When an In atom (bonded to 6 O; 2.82 Å from the defect) at an O vacancy with one H 2.3 Å away (charge -1; as H on metal; the missing O was bonded to 4 In; the metals nearest to the vacant site are Ga at 1.6 Å, In at 2.2 Å, In at 2.3 Å, In at 2.6 Å and In at 3.7 Å) in amorphous In-Ga-O with In:Ga = 3:1 is calculated with LAK on r2SCAN geometries (remark: such values missed their lab check, which had only other elements; a learned potential made the glass; it may ionize in a larger cell; metals trap two of the electrons, and in HSE06 such forms are almost never as stable as charge +1), the quadrupole coupling constant C_Q of ¹¹⁵In is 132 MHz. When an In atom (bonded to 6 O; 2.65 Å from the defect) at interstitial H (charge -1; as a hydroxyl; nearest metals In at 2.6 Å, Zn at 2.6 Å, Zn at 2.6 Å, In at 2.7 Å and In at 2.8 Å) in amorphous In-Ga-Zn oxide (In:Ga:Zn = 2:1:2) is calculated with HSE06 on r2SCAN geometries (remark: such values missed their lab check, which had only other elements; a learned potential made the glass; it may ionize in a larger cell; metals trap two of the electrons, and in HSE06 such forms are almost never as stable as charge +1), the quadrupole coupling constant C_Q of ¹¹⁵In is 244 MHz. When an In atom (bonded to 6 O; 3.30 Å from the defect) at interstitial H (charge -1; as H on metal; nearest metals Ga at 1.6 Å, In at 1.9 Å, Zn at 2.7 Å, Zn at 3.0 Å and Ga at 3.2 Å) in a-InGaZnO (In:Ga:Zn = 2:1:3) is calculated with HSE06 on r2SCAN geometries (remark: such values missed their lab check, which had only other elements; a learned potential made the glass; usually not the lowest form at this charge), the quadrupole coupling constant C_Q of ¹¹⁵In is 240 MHz. When an In atom (bonded to 5 O; 3.80 Å from the defect) at interstitial H (charge +1; as a hydroxyl; nearest metals Ga at 2.5 Å, Ga at 2.5 Å, In at 2.8 Å, In at 2.8 Å and Ga at 3.2 Å) in amorphous InGaZnO4 is calculated with LAK on r2SCAN geometries (remark: such values missed their lab check, which had only other elements; a learned potential made the glass; includes a lasting rearrangement of the glass; the sign means little, as η is near 1), the quadrupole coupling constant C_Q of ¹¹⁵In is -128 MHz. When an In atom (bonded to 6 O; to 5 O without the defect; 2.80 Å from the defect) at interstitial H (charge -1; as a hydroxyl; nearest metals Ga at 2.5 Å, In at 2.6 Å, In at 2.7 Å, Zn at 2.8 Å and In at 2.8 Å) in a-InGaZnO (In:Ga:Zn = 3:1:1) is calculated with DFT (r2SCAN) (remark: such values missed their lab check, which had only other elements; a learned potential made the glass; it may ionize in a larger cell; metals trap two of the electrons, and in HSE06 such forms are almost never as stable as charge +1; the sign means little, as η is near 1), the quadrupole coupling constant C_Q of ¹¹⁵In is -208 MHz and the asymmetry parameter η of the electric field gradient tensor is 0.99. When an In atom (bonded to 5 O at 2.03 to 2.46 Å) in In2O3 in the amorphous state (defect-free, quenched sample 7) is calculated with HSE06 on r2SCAN geometries (remark: such values missed their lab check, which had only other elements; a learned potential made the glass), the quadrupole coupling constant C_Q of ¹¹⁵In is 289 MHz. When an In atom (bonded to 6 O; 3.91 Å from the defect) at an O vacancy holding one H (charge -1; as H on metal; the missing O was bonded to 2 In and 2 Zn; nearest metals In at 1.7 Å, In at 2.0 Å, Zn at 2.3 Å, Zn at 2.9 Å and Ga at 3.6 Å) in a-InGaZnO (In:Ga:Zn = 5:1:3) is calculated with LAK on r2SCAN geometries (remark: such values missed their lab check, which had only other elements; a learned potential made the glass; it may ionize in a larger cell; metals trap two of the electrons, and in HSE06 such forms are almost never as stable as charge +1), the quadrupole coupling constant C_Q of ¹¹⁵In is -206 MHz. We ran LAK on r2SCAN geometries on an In atom (bonded to 5 O; to 6 O without the defect; 3.79 Å from the defect) at an O vacancy (charge 0; the missing O was bonded to 2 In and 2 Zn; nearest metals In at 1.5 Å, In at 2.0 Å, Zn at 2.5 Å, Zn at 2.9 Å and Zn at 3.0 Å) in amorphous In-Zn-O with In:Zn = 1:3 (remark: such values missed their lab check, which had only other elements; a learned potential made the glass; includes a lasting rearrangement of the glass) and found that its quadrupole coupling constant C_Q of ¹¹⁵In is 276 MHz. When an In atom (with a share of the trapped electrons; neighbours O at 2.10, 2.12, 2.15 and 2.16 Å; nearest metal In at 2.80 Å; 2.28 Å from the defect) at an O vacancy (charge 0; the missing O was bonded to 3 In; nearest metals In at 1.7 Å, In at 2.3 Å, In at 2.5 Å, In at 3.0 Å and In at 3.2 Å) in amorphous In-Zn-O with In:Zn = 2:1 is calculated with DFT (r2SCAN) (remark: such values missed their lab check, which had only other elements; a learned potential made the glass; the structure isn't a minimum in HSE06; the sign means little, as η is near 1), the quadrupole coupling constant C_Q of ¹¹⁵In is 98 MHz and the asymmetry parameter η of the electric field gradient tensor is 1. We ran DFT (r2SCAN) on an In atom (bonded to 6 O; 2.92 Å from the defect) at interstitial H (charge +1; as a hydroxyl; nearest metals Zn at 2.2 Å, In at 2.6 Å, In at 2.7 Å, In at 2.7 Å and In at 2.9 Å) in amorphous In-Zn-O with In:Zn = 1:1 (remark: such values missed their lab check, which had only other elements; a learned potential made the glass) and found that its quadrupole coupling constant C_Q of ¹¹⁵In is 184 MHz and its asymmetry parameter η of the electric field gradient tensor is 0.47. We ran DFT (r2SCAN) on an In atom (bonded to 6 O; 3.72 Å from the defect) at an O vacancy (charge +2; the missing O was bonded to 2 In and 1 Ga; nearest metals Ga at 1.9 Å, In at 2.5 Å, In at 2.8 Å, In at 3.2 Å and In at 3.6 Å) in amorphous In-Ga-O with In:Ga = 2:1 (remark: such values missed their lab check, which had only other elements; a learned potential made the glass; includes a lasting rearrangement of the glass) and found that its quadrupole coupling constant C_Q of ¹¹⁵In is -154 MHz and its asymmetry parameter η of the electric field gradient tensor is 0.40. We ran HSE06 on r2SCAN geometries on an In atom (bonded to 6 O at 2.11 to 2.30 Å) in amorphous In-Zn-O with In:Zn = 5:1 (defect-free, quenched sample 4) (remark: such values missed their lab check, which had only other elements; a learned potential made the glass) and found that its quadrupole coupling constant C_Q of ¹¹⁵In is 213 MHz. We ran LAK on r2SCAN geometries on an In atom (bonded to 5 O; 3.91 Å from the defect) at an O vacancy holding one H (charge +1; as H on metal; the missing O was bonded to 1 In and 2 Ga; nearest metals Ga at 1.7 Å, In at 2.0 Å, Ga at 2.6 Å, Ga at 3.3 Å and In at 3.4 Å) in amorphous In-Ga-O with In:Ga = 1:2 (remark: such values missed their lab check, which had only other elements; a learned potential made the glass) and found that its quadrupole coupling constant C_Q of ¹¹⁵In is -111 MHz. When an In atom (with a share of the trapped electrons; neighbours O at 2.18, 2.19, 2.19, 2.21 and 2.53 Å; nearest metal In at 2.86 Å; 3.7 Å from the defect) at interstitial H (charge -1; as a hydroxyl; nearest metals Ga at 2.5 Å, Ga at 2.6 Å, Ga at 2.8 Å, Ga at 3.0 Å and Ga at 3.2 Å) in amorphous In-Ga-O with In:Ga = 1:5 is calculated with LAK on r2SCAN geometries (remark: such values missed their lab check, which had only other elements; a learned potential made the glass; metals trap two of the electrons, and in HSE06 such forms are almost never as stable as charge +1; includes a lasting rearrangement of the glass), the quadrupole coupling constant C_Q of ¹¹⁵In is 189 MHz and the asymmetry parameter η of the electric field gradient tensor is 0.54. When an In atom (with a share of the trapped electrons; neighbours O at 2.15, 2.20, 2.28 and 2.33 Å; nearest metal Ga at 2.78 Å; 1.67 Å from the defect) at an O vacancy (charge 0; the missing O was bonded to 2 In and 1 Ga; nearest metals In at 1.7 Å, Ga at 1.8 Å, In at 2.6 Å, Zn at 3.7 Å and Ga at 3.8 Å) in a-InGaZnO (In:Ga:Zn = 10:1:1) is calculated with HSE06 on r2SCAN geometries (remark: such values missed their lab check, which had only other elements; a learned potential made the glass), the quadrupole coupling constant C_Q of ¹¹⁵In is -268 MHz and the asymmetry parameter η of the electric field gradient tensor is 0.41. We ran HSE06 on r2SCAN geometries on an In atom (bonded to 7 O; 3.31 Å from the defect) at an O vacancy (charge +2; the missing O was bonded to 2 In and 1 Ga; nearest metals In at 1.9 Å, In at 2.3 Å, Ga at 2.6 Å, Ga at 3.1 Å and In at 3.2 Å) in amorphous In-Ga-O with In:Ga = 1:1 (remark: such values missed their lab check, which had only other elements; a learned potential made the glass) and found that its quadrupole coupling constant C_Q of ¹¹⁵In is -106 MHz. We ran DFT (r2SCAN) on an In atom (bonded to 5 O at 2.11 to 2.17 Å) in a-InGaZnO (In:Ga:Zn = 3:2:1) (defect-free, quenched sample 8) (remark: such values missed their lab check, which had only other elements; a learned potential made the glass) and found that its quadrupole coupling constant C_Q of ¹¹⁵In is 211 MHz and its asymmetry parameter η of the electric field gradient tensor is 0.31. We ran LAK on r2SCAN geometries on an In atom (bonded to 6 O; to 5 O without the defect; 2.88 Å from the defect) at an O vacancy (charge +2; the missing O was bonded to 4 Zn; nearest metals Zn at 2.2 Å, Zn at 2.2 Å, Zn at 2.3 Å, Zn at 2.6 Å and In at 2.9 Å) in amorphous In-Zn-O with In:Zn = 1:5 (remark: such values missed their lab check, which had only other elements; a learned potential made the glass) and found that its quadrupole coupling constant C_Q of ¹¹⁵In is -271 MHz. We ran LAK on r2SCAN geometries on an In atom (bonded to 6 O; 3.40 Å from the defect) at interstitial H (charge -1; as a hydroxyl; nearest metals Zn at 2.4 Å, In at 2.6 Å, In at 2.7 Å, Ga at 2.9 Å and Zn at 2.9 Å) in amorphous In-Ga-Zn oxide (In:Ga:Zn = 1:1:2) (remark: such values missed their lab check, which had only other elements; a learned potential made the glass; it may ionize in a larger cell; metals trap two of the electrons, and in HSE06 such forms are almost never as stable as charge +1; includes a lasting rearrangement of the glass; the sign means little, as η is near 1) and found that its quadrupole coupling constant C_Q of ¹¹⁵In is 211 MHz. We ran LAK on r2SCAN geometries on an In atom (bonded to 5 O; 3.98 Å from the defect) at an O vacancy holding one H (charge +1; as H on metal; the missing O was bonded to 3 In; nearest metals In at 2.1 Å, In at 2.2 Å, In at 2.2 Å, In at 3.0 Å and In at 3.5 Å) in amorphous In-Ga-Zn oxide (In:Ga:Zn = 4:1:1) (remark: such values missed their lab check, which had only other elements; a learned potential made the glass; the sign means little, as η is near 1) and found that its quadrupole coupling constant C_Q of ¹¹⁵In is 174 MHz. We ran HSE06 on r2SCAN geometries on an In atom (with a share of the trapped electrons; neighbours O at 2.05, 2.14, 2.34 and 2.41 Å; nearest metal Ga at 2.78 Å; 1.84 Å from the defect) at an O vacancy (charge 0; the missing O was bonded to 3 In and 1 Ga; nearest metals Ga at 1.6 Å, In at 1.8 Å, In at 2.6 Å, In at 2.7 Å and Ga at 3.2 Å) in a-InGaZnO (In:Ga:Zn = 1:4:1) (remark: such values missed their lab check, which had only other elements; a learned potential made the glass; the sign means little, as η is near 1) and found that its quadrupole coupling constant C_Q of ¹¹⁵In is -176 MHz and its asymmetry parameter η of the electric field gradient tensor is 1. When an In atom (bonded to 5 O; to 6 O without the defect; 2.54 Å from the defect) at an O vacancy (charge +2; the missing O was bonded to 3 In and 1 Ga; nearest metals In at 2.4 Å, In at 2.4 Å, In at 2.5 Å, Ga at 2.6 Å and Ga at 2.6 Å) in amorphous In-Ga-Zn oxide (In:Ga:Zn = 2:3:1) is calculated with HSE06 on r2SCAN geometries (remark: such values missed their lab check, which had only other elements; a learned potential made the glass; includes a lasting rearrangement of the glass), the quadrupole coupling constant C_Q of ¹¹⁵In is 243 MHz. We ran DFT (r2SCAN) on an In atom (bonded to 5 O; to 6 O without the defect; 2.55 Å from the defect) at an O vacancy with one H 3.9 Å away (charge -1; as H on metal; the missing O was bonded to 1 In and 3 Zn; the metals nearest to the vacant site are In at 1.7 Å, Zn at 1.8 Å, In at 2.4 Å, In at 2.5 Å and Zn at 3.2 Å) in amorphous In-Zn oxide (In:Zn = 1:2) (remark: such values missed their lab check, which had only other elements; a learned potential made the glass; it may ionize in a larger cell; metals trap two of the electrons, and in HSE06 such forms are almost never as stable as charge +1; includes a lasting rearrangement of the glass) and found that its quadrupole coupling constant C_Q of ¹¹⁵In is 254 MHz and its asymmetry parameter η of the electric field gradient tensor is 0.86.